At the rev-vdW-DF2 level, tetragonal Nb2AuAl3 (space group P4/mmm) shows a theoretical density of 7.78 g/cc, an E_hull (compound itself excluded from the hull) of 156 meV atom⁻¹ and an electronic DOS g(EF) of 0.38 per eV per atom.
At the DFT-r2SCAN level, hexagonal HfTiN2 (space group P63/mmc) shows a mean atomic volume of 11 Å^3/atom.
At the r²SCAN with independent particles and r²SCANh's gap, at long wavelengths level, tetragonal Ag2ZnGeTe4 (space group I-4) (gap: own, wavelength: 589, thickness: 500) shows an independent-particle refractive index in the long-wavelength limit of 3.173 and a zero-frequency birefringence at the independent-particle level of 0.024.
At the DFT-HSE06 level, nitrate of potash phase II shows a calculated smallest direct gap of 4.96 eV.
At the r²SCAN+rVV10 level, orthorhombic Y3HgTe2 (space group Immm) shows a total magnetic moment per atom of 0.0 μB per atom.
At the r²SCAN+rVV10 level, orthorhombic Ba2Ta2O7 (space group Cmcm) shows a shear modulus of elasticity of 70 GPa and a Young's modulus E of 174 GPa.
At the r²SCAN+rVV10 level, monoclinic Ag2AsS2 (space group Pc) shows a theoretical density of 5.64 g/cc, an E_hull (compound itself excluded from the hull) of -9 meV atom⁻¹ and an energy of cohesion of 3.27 eV atom⁻¹. As measured, Ag2AsS2 (Pc) has a density of 5.61 g/cm³ (dervillite).
At the r²SCAN+U level, monoclinic manganese(IV) selenite (Mn(SeO3)2) (space group P21/c) shows a calculated smallest direct gap of 2.09 eV.
According to r²SCANh, rhombohedral HgSn(BO3)2 (space group R-3) has an electronic contribution to the dielectric constant of 3.58, a lowest optical phonon frequency at Γ of 101 cm-1 and a highest Γ-point phonon frequency including LO–TO splitting of 1399 cm-1.
According to DFT-r2SCAN, tetragonal Zn3BeS4 (space group I-42m) has a mean atomic volume of 18 Å^3/atom.
At the Boltzmann equation in r²SCAN+rVV10 level, cadmium(II) telluride (CdTe) shows a relative coherence contribution to the lattice thermal conductivity at 300 K (dispersion-corrected r2SCAN) of 1.63 %, a ratio of κL in the most conductive direction to that in the least conductive at 300 K (Boltzmann transport, r²SCAN) of 1.00, a worst-direction phonon thermal conductivity kph at 300 K (Boltzmann transport, r2SCAN) of 5.52 W/m-K, a mean relative phonon linewidth at 300 K (dispersion-corrected r2SCAN) of 2.7 % and an average lattice thermal conductivity at 300 K from the Boltzmann transport equation with r2SCAN of 5.52 W/m-K. When it is measured, the thermal conductivity is 5.85 W/(m K) (sphalerite, 300 K).
According to DFT-r2SCAN, the (001) surface of Ruddlesden-Popper Sr3Mo2O7 (space group I4/mmm) has an electron work function of 1.6 eV.